Pd6Al2B (Fm-3m) / r²SCAN / Pd 4d partial density of states at the Fermi level per eV per Pd atom 0.29 / Al 3p partial density of states at the Fermi level per eV per Al atom 0.50 / B 2p partial density of states at the Fermi level per eV per B atom 0.24
RuCuZn4 (Cmmm) / r²SCAN / interband ε2 at 0.5 eV 60 / interband ε2 at 0.75 eV 22 / interband ε2 at 1 eV 11 / interband ε2 at 1.25 eV 10 / interband ε2 at 1.5 eV 16 / interband ε2 at 2 eV 15